Calculated properties

r²SCAN predicts that Mn on B's site in BN [F-43m] has a Bader charge of the Mn atom in charge state +2 of 1.65 e and a Bader charge of the Mn atom in charge state -1 of 1.29 e.

r²SCAN gives a Mn-for-Al substitution (Mn_Al) in B3 aluminum monophosphide a Bader charge of the Mn atom in charge state +1 of 1.00 e, a Bader charge of the Mn atom in charge state 0 of 1.02 e and a Bader charge of the Mn atom in charge state -1 of 1.01 e.

r²SCAN predicts that interstitial Mn in tetragonal PbTiO3 [P4mm] has a Bader charge of the Mn atom in charge state +3 of 1.62 e, a Bader charge of the Mn atom in charge state +2 of 1.33 e and a Bader charge of the Mn atom in charge state +1 of 1.27 e.